Simulation summary

compound & symmetry & functional & result \\
\hline
monoclinic Ac$_4$N$_2$Te$_2$S & C2/m, No. 12 & r2SCAN+rVV10 & mean electron effective mass 0.75 electron masses \\
TlSrPuBr6 & P-31c & r2SCAN+rVV10 & volume 38.1 Å³ per atom \\
Ti2VMo3 & Cmmm & r2SCAN & plasma frequency 5.92 eV; rms Fermi velocity 3.71 ×10⁵ m/s; resistivity times mean free path 5.92 ×10⁻¹⁶ Ω m²; lowest plasma frequency 5.32 eV; highest plasma frequency 6.60 eV; resistivity times mean free path along best axis 4.84 ×10⁻¹⁶ Ω m² \\
Rb3NaW2O8 & P-3m1 & r2SCAN & field gradient Vzz (Na) -0.64 ×10²¹ V/m²; field gradient's asymmetry (Na) 0.00; quadrupole coupling size (Na) 1.62 MHz; highest NQR line (Na) 0.809 MHz; field gradient Vzz (W) -10.1 ×10²¹ V/m²; field gradient's asymmetry (W) 0.00 \\
rhombohedral Y$_4$AuZn$_2$Al & R$\bar{3}$m, No. 166 & r2SCAN & states at the Fermi level per eV per atom of its element (Y 4d) 0.81; states at the Fermi level per eV per atom of its element (Au 5d) 0.12; states at the Fermi level per eV per atom of its element (Zn 3d) 0.011; states at the Fermi level per eV per atom of its element (Al 3p) 0.31 \\
orthorhombic CaNiZn & Pnma, No. 62 & r2SCAN & absorption of a small sphere in water (400 to 700 nm) 21 μm²/μm³; absorption of a small sphere in water (700 to 1350 nm) 4.9 μm²/μm³ \\
EuRh3C & Pm-3m & r2SCAN+U & mean spins with what they induce (Eu) 42.74 μB \\
orthorhombic LaRhPd & Imma, No. 74 & r2SCAN & bulk modulus 131 GPa \\
tetragonal CdBeSe$_2$ & I$\bar{4}$2d, No. 122 & r2SCAN & shear modulus 29.8 GPa; Young's modulus 77.3 GPa; Poisson ratio 0.30; density 5.23 g/cm³; hydrostatic bulk modulus 63.5 GPa; universal anisotropy index 0.68 \\
tetragonal Co$_3$Pt$_4$Cu & P4/mmm, No. 123 & r2SCAN & volume 13.4 Å³ per atom \\
C16H30N2NiO10 & P-1 & r2SCAN+rVV10 & quadrupole coupling size (Ni) 21.6 MHz; highest NQR line (Ni) 11.0 MHz \\
YMgGe & I4/mmm & r2SCAN & permittivity at 633 nm (ε1) 6.0; permittivity at 633 nm (ε2) 13 \\